DFT results

Calculations on Sr2GeO4 [P2_1/c] with a fit to the RPA's screening (on r2SCAN's bands) yield a range-separation parameter of 1.40 Å⁻¹.